r²SCAN with spin–orbit coupling run on BLiO6Si2 (space group Ibam) finished: valence spin splitting = 0.00 meV, valence spin splitting coefficient α = 0.00 eV Å, conduction spin splitting = 0.00 meV, conduction spin splitting coefficient α = 0.00 eV Å
r²SCAN+rVV10 run on AgCl6LiPb (space group P-31c) finished: mean Bader charge (Li) = 0.91 e, mean Bader charge (Ag) = 0.72 e, mean Bader charge (Pb) = 1.71 e, mean Bader charge (Cl) = -0.56 e
r2SCAN meta-GGA run on SrCu9Sn4 (space group I4/mcm) finished: mean Bader basin volume (Sr) = 19.2 Å³, mean Bader basin volume (Cu) = 14.1 Å³, mean Bader basin volume (Sn) = 21.1 Å³
r2SCAN meta-GGA run on GeO6TeZn (space group P-31c) finished: nearest neighbours (Ge–O) = 1.90 Å, nearest neighbours (Te–O) = 1.93 Å, nearest neighbours (Zn–O) = 2.16 Å
r2SCAN meta-GGA run on Rh4Zn3Zr (space group R-3m) finished: colour CIELAB (L*) = 76, colour CIELAB (a*) = 4, colour CIELAB (b*) = 0.00, colour CIELAB (C*) = 4
r²SCAN with spin–orbit coupling run on BrKO2S (space group Pmmn) finished: valence spin splitting = 0.00 meV, valence spin splitting coefficient α = 0.00 eV Å, conduction spin splitting = 0.00 meV, conduction spin splitting coefficient α = 0.00 eV Å
r2SCAN meta-GGA run on FePd6Zn5 (space group C2/m) finished: mean Bader charge (Fe) = 0.70 e, mean Bader charge (Pd) = -0.50 e, mean Bader charge (Zn) = 0.46 e
r2SCAN meta-GGA run on C4TaZr3 (space group Cmmm) finished: calculated band gap with spin-orbit coupling = 0.00 eV
HSE06 hybrid DFT run on Be3(AsO4)2·2H2O (space group C2/c) finished: calculated least direct gap = 6.45 eV, calculated band gap with spin-orbit coupling = 6.45 eV
r²SCAN+U run on Ga2MgO6V (space group P1) finished: Curie temperature = 5.3 K, mean field temperature = 7.9 K, Curie Weiss temperature = 7.9 K, magnon bandwidth = 7.7 meV, spin wave stiffness = 11 meV Å², exchange stiffness = 0.04 pJ/m
r2SCAN meta-GGA run on Cu2PtSr (space group Pmmn) finished: reflectance (450 nm) = 50 %, reflectance (550 nm) = 51 %, reflectance (633 nm) = 55 %, reflectance (650 nm) = 55 %
r2SCAN meta-GGA run on Ba2In5Mg3 (space group P-4m2) finished: volume = 30 Å³/atom
r²SCAN+U run on CrSnAsO6 (space group P42nm) finished: largest spin moment within a sphere = 2.43 μB, best other order less best altermagnet = -1.9 meV per magnetic atom
r2SCAN meta-GGA run on BaMg6Ge2 (space group P4/mmm) finished: states at the Fermi level per eV per atom of its element (Ba 5d) = 0.33, states at the Fermi level per eV per atom of its element (Ge 4s) = 0.035, states at the Fermi level per eV per atom of its element (Ge 4p) = 0.25
r2SCAN meta-GGA run on AuMoTa (space group P21/m) finished: states at the Fermi level per eV per atom of its element (Ta 5d) = 1.03, states at the Fermi level per eV per atom of its element (Mo 4d) = 0.57, states at the Fermi level per eV per atom of its element (Au 5d) = 0.12
r2SCAN meta-GGA run on Fe3Pd2Pt (space group Cmmm) finished: resistivity times mean free path along worst axis = 9.22 ×10⁻¹⁶ Ω m², spin polarisation of current = 41 %